{"compound": "monoclinic HfO2", "system": "H–Zr defect pair (H_i–Zr_Hf), 0 charge state, S = 1/2, symmetry close to C1", "method": "HSE06", "remark": "this charge is never the stable one", "summed spin population Σρ(H) [electrons]": 0.01, "summed spin population Σρ(Hf) [electrons]": 0.20, "summed spin population Σρ(O) [electrons]": 0.30, "summed spin population Σρ(Zr) [electrons]": 0.48}